DFT results

Formula & Space group & Method & Result \\
\hline
NiLiCl$_4$ & P$\bar{1}$ & r2SCAN+U+rVV10 & mean atomic spin moment of nickel including its induced spin density 1 μ_B \\
PdAg2S & Cmcm & DFT (r2SCAN) & modulus of rigidity (G) 15.3 GPa; Young's modulus of elasticity 43.4 GPa; Poisson's ratio 0.41; mass density 8.46 g/cm³; bulk modulus −V(∂P/∂V) 78.4 GPa; A$_U$ 1.0 \\
Au$_2$Cs$_6$BrCl$_3$ & C2/m & r2SCAN+rVV10 & hole eff. mass (b direction) 2.6 mₑ; m$_h$ at 2° to [001] 22 mₑ \\
BiAgKCl$_6$ & C2 & r2SCAN+rVV10 & electric field gradient V$_{zz}$ at Bi 16.8 ×10²¹ V/m²; quadrupole asymmetry parameter for bismuth 0.18; Bi quadrupolar coupling magnitude 172 MHz; highest ν$_{NQR}$(Bi) 28.5 MHz \\
cesium diuranate (Cs$_2$U$_2$O$_7$) & C2/m & DFT (r2SCAN) & CBM effective mass 3.60 mₑ \\
Sr4Pd3In & Pmm2 & DFT (r2SCAN) & V/N 29.6 Å3/atom \\
Sn$_2$Au$_7$Ag$_3$ & P2/m & DFT (r2SCAN) & electric field gradient V$_{zz}$ at Sn -7.82 ×10²¹ V/m²; quadrupole asymmetry parameter for tin 0.22 \\
Al$_4$AuYSi$_2$ & R$\bar{3}$m & DFT (r2SCAN) & Y 4d PDOS per atom integrated over occupied states 2.1; centre of gravity of the occupied Y 4d states with respect to the Fermi energy -2.95 eV; Au 5d PDOS per atom integrated over occupied states 9.5; centre of gravity of the occupied Au 5d states with respect to the Fermi energy -6.82 eV; Al 3p PDOS per atom integrated over occupied states 2.1; centre of gravity of the occupied Al 3p states with respect to the Fermi energy -4.51 eV \\
Mn$_2$Co$_3$Li$_7$O$_{12}$ & C2/m & hybrid DFT (HSE06) & calculated band-gap energy 3.58 eV \\
In$_4$NiYb & Cmcm & DFT (r2SCAN) & hyperbolic bandwidth 0.00 eV; average interband ε₂ between 800 and 2500 nm 48 \\
Zn$_5$AgPd$_2$ & I4/mmm & DFT (r2SCAN) & avg. Bader charge (Pd) -0.56 e; avg. Bader charge (Ag) -0.33 e; avg. Bader charge (Zn) 0.29 e \\
AuNi$_2$Fe & Pmmm & DFT (r2SCAN) & electric field gradient V$_{zz}$ at Fe -2.28 ×10²¹ V/m²; quadrupole asymmetry parameter for iron 0.63; electric field gradient V$_{zz}$ at Ni 1.76 ×10²¹ V/m²; quadrupole asymmetry parameter for nickel 0.38; Ni quadrupolar coupling magnitude 6.88 MHz; highest ν$_{NQR}$(Ni) 3.52 MHz \\